Calculated properties

## bare W(110) slab, F atom (bonded to W, and to W of the surface; one of 3 alike) of intact adsorbed WF6, coverage 0.88 per nm²
PBEsol ΔSCF on r²SCAN+rVV10 geometries results
remark: its lab check passed, but had no case like this; at best metastable, as a reacted form is lower
F 1s core-level binding energy relative to E<sub>F</sub> (calibrated against one experimental peak): 684.97 eV

## pristine monoclinic HfO<sub>2</sub>(001), F atom (bonded to N, and to Hf of the surface) of intact adsorbed NF3, coverage 0.95 per nm²
PBEsol ΔSCF on r²SCAN+rVV10 geometries results
remark: its lab check passed, but had no case like this; the surface is metastable, as it has a lower form; at best metastable, as a reacted form is lower; less sure, as electrons probably drifted into a level that the hole pulls down
F 1s BE (vs. E<sub>vac</sub> of the adsorbate-free surface, one-point calibration to experiment): 692.84 eV

## clean anatase TiO<sub>2</sub>(101), F atom (bonded to 2 Ti of the surface) of reacted NF3 (split into NO (with O from the slab, with no bond to the surface) and 3 × F (on Ti)), coverage 0.86 per nm²
PBEsol ΔSCF on r²SCAN+rVV10 geometries results
remark: its lab check passed, but had no case like this; other products may be lower
F 1s BE (vs. E<sub>vac</sub> of the adsorbate-free surface, one-point calibration to experiment): 690.44 eV

## Ge(100)-(2×1), with one H on each dimer atom, F atom (in ClFH; bonded to Cl) of reacted ClF3 (split into ClF (on H) and 2 × F (on Ge)), coverage 0.78 per nm²
HSE06 ΔSCF on r²SCAN+rVV10 geometries results
remark: other products may be lower; less sure, as electrons probably drifted into a level that the hole pulls down
F 1s BE (vs. E<sub>vac</sub> of the adsorbate-free surface, one-point calibration to experiment): 686.76 eV

## GaAs(110) (clean surface), F atom (in F3S, which has no bond to the surface; bonded to S; F-S 1.53 Å) of reacted SF6 (split into F3S (with no bond to the surface) and 3 × F (on Ga)), coverage 0.74 per nm²
PBEsol ΔSCF on r²SCAN+rVV10 geometries results
remark: its lab check passed, but had no case like this; other products may be lower; less sure, as electrons probably drifted into a level that the hole pulls down; a charge-transfer final state, so the main line may lie higher
F 1s BE (vs. E<sub>vac</sub> of the adsorbate-free surface, one-point calibration to experiment): 693.12 eV

## AlN(0001), with three F for every four top Al atoms, surface F atom (bonded to Al, and to Al of the adsorbate; 0.1 Å below the adsorbate-free surface's top heavy atom; one of 2 alike) beside intact adsorbed AlCl3, coverage 1.00 per nm²
r²SCAN ΔSCF on r²SCAN+rVV10 geometries results
remark: its lab check passed, but had no case like this; the slab has an unscreened polarization field; partly dissociated, with a bond stretched by over 18%; the slab's own field lowers the top's lines by roughly 0.55 eV against the substrate's; at best metastable, as a reacted form is lower; a bond of the surface opens
F 1s BE (vs. E<sub>vac</sub> of the adsorbate-free surface, one-point calibration to experiment): 693.55 eV

## pristine monoclinic ZrO<sub>2</sub>(-111), F atom (bonded to Zr of the surface) of reacted SF4 (split into F3S (on O and Zr) and F (on Zr)), coverage 0.75 per nm²
PBEsol ΔSCF on r²SCAN+rVV10 geometries results
remark: its lab check passed, but had no case like this; other products may be lower
F 1s BE (vs. E<sub>vac</sub> of the adsorbate-free surface, one-point calibration to experiment): 689.13 eV

## bare Co(0001), F atom (bonded to Hf; one of 2 alike) of intact adsorbed HfF4, coverage 1.19 per nm²
RPBE ΔSCF on r²SCAN+rVV10 geometries results
remark: its lab check passed, but had no case like this
F 1s core-level binding energy relative to E<sub>F</sub> (calibrated against one experimental peak): 684.53 eV

## amorphous Si<sub>3</sub>N<sub>4</sub> with areal densities of 4.3 × 10¹⁴ NH<sub>2</sub>/cm² and 4.3 × 10¹⁴ NH/cm², F atom (in a molecule with no bond to the surface; bonded to C; one of 6 alike) of intact adsorbed hexafluoroacetylacetone (enol), coverage 0.86 per nm²
PBEsol ΔSCF on r²SCAN+rVV10 geometries results
remark: its lab check passed, but had no case like this; one small patch, and a learned potential made the glass; the surface is metastable, as it has a lower form; at best metastable, as a reacted form is lower; less sure, as electrons probably drifted into a level that the hole pulls down
F 1s BE (vs. E<sub>vac</sub> of the adsorbate-free surface, one-point calibration to experiment): 692.74 eV

## fluorinated wurtzite ZnO(0001), with 5.6 bridging F per nm², surface F atom (bonded to Si of the adsorbate; 0.7 Å above the adsorbate-free surface's top heavy atom) beside reacted SiMe3Cl (split into C3H9FSi (with F from the slab, with no bond to the surface) and Cl (on Zn)), coverage 0.92 per nm²
PBEsol ΔSCF on r²SCAN+rVV10 geometries results
remark: its lab check passed, but had no case like this; the slab has an unscreened polarization field; the slab's own field lowers the top's lines by roughly 0.2 eV against the substrate's; other products may be lower
F 1s BE (vs. E<sub>vac</sub> of the adsorbate-free surface, one-point calibration to experiment): 691.88 eV

## bare Ir(111) slab, F atom (bonded to Ta; 4.4 Å above the adsorbate-free surface's top heavy atom) of intact adsorbed TaF5, coverage 0.98 per nm²
PBEsol ΔSCF on r²SCAN+rVV10 geometries results
remark: its lab check passed, but had no case like this; a charge-transfer final state, so the main line may lie higher
F 1s core-level binding energy relative to E<sub>F</sub> (calibrated against one experimental peak): 684.17 eV

## SiO<sub>2</sub> on polar GaN surfaces, added F atom (bonded to 1 Si at 1.69 Å and 1 Ga at 2.06 Å with an angle of 120°; 1.0 Å into the amorphous SiO2 from the interface at the Ga face (0001) of GaN) at an O vacancy with added 2 F (charge 0; 0.9 Å into the amorphous SiO2 from the interface at the Ga face (0001) of GaN) in a stack
HSE06 ΔSCF results
remark: atoms' shifts narrowly missed their lab check; one small model of the interface
F 1s line position on the binding-energy scale (GaN VBM at zero, calibrated to one measured line): 684.58 eV

## bare MgO(100), F atom (bonded to 5 Mg of the surface) of reacted hexafluorobutadiene (split into C4F5 (on Mg and O) and F (on Mg)), coverage 0.71 per nm²
PBEsol ΔSCF on r²SCAN+rVV10 geometries results
remark: its lab check passed, but had no case like this; other products may be lower
F 1s BE (vs. E<sub>vac</sub> of the adsorbate-free surface, one-point calibration to experiment): 690.25 eV

## fluorinated α-Al<sub>2</sub>O<sub>3</sub>(0001) (15.3 bridging F/nm²), surface F atom (bonded to C of the adsorbate; 1.7 Å above the adsorbate-free surface's top heavy atom) beside reacted CH2 (turned into CH2F (with F from the slab, on Al)), coverage 0.73 per nm²
HSE06 ΔSCF on r²SCAN+rVV10 geometries results
remark: its lab check passed, but had no case like this; other products may be lower
F 1s BE (vs. E<sub>vac</sub> of the adsorbate-free surface, one-point calibration to experiment): 691.60 eV

## Si<sub>0.5</sub>Ge<sub>0.5</sub>(100) with OH and H coadsorbed at the Si and Ge sites, respectively, of every dimer, on alternate sides of the row, F atom (in F5W; bonded to W; accepting an H bond from O; one of 5 alike) of the adsorbed product of the step O-H* + WF6 → O-WF5* + HF, coverage 0.82 per nm²
r²SCAN ΔSCF on r²SCAN+rVV10 geometries results
remark: its lab check passed, but had no case like this; one random arrangement of the alloy; the product may have lower forms; less sure, as electrons probably drifted into a level that the hole pulls down
F 1s BE (vs. E<sub>vac</sub> of the adsorbate-free surface, one-point calibration to experiment): 689.87 eV